Simulation summary

Q: What does binary-encounter-Bethe (BEB) theory on G0W0 levels//ωB97X-D3(BJ) give for gaseous ZrFCl3 (name: trichlorofluorozirconium) (remark: not checked against measurements)?
A: The electron-impact ionization rate constant (Maxwellian EEDF, Te = 2 eV) is 1.8e-16 m³/s, the electron-impact ionization rate constant (Maxwellian EEDF, Te = 3 eV) is 2.1e-15 m³/s, the electron-impact ionization rate constant (Maxwellian EEDF, Te = 5 eV) is 1.7e-14 m³/s and the electron-impact ionization rate constant (Maxwellian EEDF, Te = 10 eV) is 9.7e-14 m³/s.

Task: estimate the binary-encounter-Bethe (BEB) theory on G0W0 levels//ωB97X-D3(BJ) result for gaseous GaMe2(NHMe) (name: dimethyl(methylamido)gallium) (remark: not checked against measurements).
Answer: electron-impact ionization rate constant (Maxwellian EEDF, Te = 2 eV) 4.6e-16 m³/s, electron-impact ionization rate constant (Maxwellian EEDF, Te = 3 eV) 3.5e-15 m³/s, electron-impact ionization rate constant (Maxwellian EEDF, Te = 5 eV) 2.2e-14 m³/s and electron-impact ionization rate constant (Maxwellian EEDF, Te = 10 eV) 1.1e-13 m³/s

Q: What does binary-encounter-Bethe (BEB) theory on G0W0 levels//ωB97X-D3(BJ) give for gaseous SnH(OMe)2 (name: hydridodimethoxotin) (remark: not checked against measurements)?
A: The electron-impact ionization rate constant (Maxwellian EEDF, Te = 2 eV) is 4e-16 m³/s, the electron-impact ionization rate constant (Maxwellian EEDF, Te = 3 eV) is 3.1e-15 m³/s, the electron-impact ionization rate constant (Maxwellian EEDF, Te = 5 eV) is 1.9e-14 m³/s and the electron-impact ionization rate constant (Maxwellian EEDF, Te = 10 eV) is 9.8e-14 m³/s.

Q: What does binary-encounter-Bethe (BEB) theory on Hartree-Fock orbitals with an ωB97M-V threshold give for gaseous VHEt3 (name: triethylhydridovanadium) (remark: not checked against measurements)?
A: The electron-impact ionization rate constant (Maxwellian EEDF, Te = 2 eV) is 5.4e-16 m³/s, the electron-impact ionization rate constant (Maxwellian EEDF, Te = 3 eV) is 4.1e-15 m³/s, the electron-impact ionization rate constant (Maxwellian EEDF, Te = 5 eV) is 2.6e-14 m³/s and the electron-impact ionization rate constant (Maxwellian EEDF, Te = 10 eV) is 1.4e-13 m³/s.

Task: estimate the binary-encounter-Bethe (BEB) theory on G0W0 levels//ωB97X-D3(BJ) result for gaseous RhCl2Br (name: bromodichlororhodium) (remark: not checked against measurements; a ground state's spin is unsure).
Answer: electron-impact ionization rate constant (Maxwellian EEDF, Te = 2 eV) 4.5e-16 m³/s, electron-impact ionization rate constant (Maxwellian EEDF, Te = 3 eV) 3.8e-15 m³/s, electron-impact ionization rate constant (Maxwellian EEDF, Te = 5 eV) 2.5e-14 m³/s and electron-impact ionization rate constant (Maxwellian EEDF, Te = 10 eV) 1.2e-13 m³/s

Q: What does binary-encounter-Bethe (BEB) theory on G0W0 levels//ωB97X-D3(BJ) give for gaseous SiF3(StBu) (name: (tert-butanethiolato)trifluorosilane) (remark: not checked against measurements)?
A: The electron-impact ionization rate constant (Maxwellian EEDF, Te = 2 eV) is 2.8e-16 m³/s, the electron-impact ionization rate constant (Maxwellian EEDF, Te = 3 eV) is 2.7e-15 m³/s, the electron-impact ionization rate constant (Maxwellian EEDF, Te = 5 eV) is 2e-14 m³/s and the electron-impact ionization rate constant (Maxwellian EEDF, Te = 10 eV) is 1.2e-13 m³/s.

Task: estimate the binary-encounter-Bethe (BEB) theory on G0W0 levels//ωB97X-D3(BJ) result for gaseous BMe2(Me-amd) (name: (N,N'-dimethylacetamidinato)dimethylborane) (remark: not checked against measurements).
Answer: electron-impact ionization rate constant (Maxwellian EEDF, Te = 2 eV) 6.8e-16 m³/s, electron-impact ionization rate constant (Maxwellian EEDF, Te = 3 eV) 5.2e-15 m³/s, electron-impact ionization rate constant (Maxwellian EEDF, Te = 5 eV) 3.3e-14 m³/s and electron-impact ionization rate constant (Maxwellian EEDF, Te = 10 eV) 1.7e-13 m³/s

Task: estimate the binary-encounter-Bethe (BEB) theory on Hartree-Fock orbitals with an ωB97M-V threshold result for gaseous TiCl(NMe2)2 (name: chlorobis(dimethylamido)titanium) (remark: not checked against measurements).
Answer: electron-impact ionization rate constant (Maxwellian EEDF, Te = 2 eV) 6.9e-16 m³/s

Q: What does binary-encounter-Bethe (BEB) theory on Hartree-Fock orbitals with an ωB97M-V threshold give for gaseous SbCl2(OSiMe3) (name: dichloro(trimethylsiloxo)antimony) (remark: not checked against measurements)?
A: The electron-impact ionization rate constant (Maxwellian EEDF, Te = 2 eV) is 4.3e-16 m³/s, the electron-impact ionization rate constant (Maxwellian EEDF, Te = 3 eV) is 3.9e-15 m³/s, the electron-impact ionization rate constant (Maxwellian EEDF, Te = 5 eV) is 2.8e-14 m³/s and the electron-impact ionization rate constant (Maxwellian EEDF, Te = 10 eV) is 1.6e-13 m³/s.

Q: What does binary-encounter-Bethe (BEB) theory on G0W0 levels//ωB97X-D3(BJ) give for gaseous TeEtF (name: ethylfluorotellurium) (remark: not checked against measurements)?
A: The electron-impact ionization rate constant (Maxwellian EEDF, Te = 2 eV) is 5.9e-16 m³/s, the electron-impact ionization rate constant (Maxwellian EEDF, Te = 3 eV) is 3.6e-15 m³/s, the electron-impact ionization rate constant (Maxwellian EEDF, Te = 5 eV) is 2e-14 m³/s and the electron-impact ionization rate constant (Maxwellian EEDF, Te = 10 eV) is 9.1e-14 m³/s.

Task: estimate the binary-encounter-Bethe (BEB) theory on G0W0 levels//ωB97X-D3(BJ) result for gaseous PbO2 (name: lead dioxide) (remark: not checked against measurements; too low, as an outer core shell is left out).
Answer: electron-impact ionization rate constant (Maxwellian EEDF, Te = 2 eV) 1.7e-16 m³/s, electron-impact ionization rate constant (Maxwellian EEDF, Te = 3 eV) 1.5e-15 m³/s, electron-impact ionization rate constant (Maxwellian EEDF, Te = 5 eV) 1e-14 m³/s and electron-impact ionization rate constant (Maxwellian EEDF, Te = 10 eV) 5.1e-14 m³/s

Q: What does binary-encounter-Bethe (BEB) theory on G0W0 levels//ωB97X-D3(BJ) give for gaseous In(tBu)3 (name: tris(tert-butyl)indium) (remark: not checked against measurements)?
A: The electron-impact ionization rate constant (Maxwellian EEDF, Te = 2 eV) is 1.4e-15 m³/s, the electron-impact ionization rate constant (Maxwellian EEDF, Te = 3 eV) is 9.7e-15 m³/s, the electron-impact ionization rate constant (Maxwellian EEDF, Te = 5 eV) is 5.8e-14 m³/s and the electron-impact ionization rate constant (Maxwellian EEDF, Te = 10 eV) is 2.9e-13 m³/s.